Computed values

* CaBe2Ge2 in P4/nmm: r2SCAN formation energy from the elements -0.31 eV atom⁻¹